Computed values

According to r2SCAN+rVV10, F-covered GaAs(110) at a coverage of 4.4 F atoms/nm², starting from the clean surface (1.35 nm^2 surface supercell) (remark: a rebuilt layer, which a real surface needn't reach; from a provisional projection) has a mean ICOHP of the intact back bonds to As before the modification (lifted surface Ga bonded to 3 F of the added atoms) of -5.55 eV and a mean ICOHP of the intact back bonds to As after the modification (lifted surface Ga bonded to 3 F of the added atoms) of -5.72 eV.